Simulation summary

## amorphous SiO2 with 4.1 OH per nm², band of the O-C stretch of CH3 bonded to O (mixed with the Si-O stretch of O bonded to C and Si; 3 modes per cell) at the reacting site after the step O-H* + Si(nPr)(OMe)3 → O-Si(OMe)3* + C3H8, 1.5 nm² cell
rev-vdW-DF2 results
remark: not checked against measurements; one small patch, and a learned potential made the glass; the product may have lower forms
IR band intensity per simulation cell (electric field along the surface normal): 250 km/mol

## otherwise H-terminated Si(110), band of the bend of SiH bonded to three Si (8 modes per cell) beside the reacting site before the step GeCl4(g) → GeCl3* + Cl* (at two bonded surface atoms (bare Si and bare Si)), simulation cell of 1.3 nm²
DFT-PBEsol results
remark: not checked against measurements
IR band intensity per simulation cell (electric field along the surface normal): 3.4 km/mol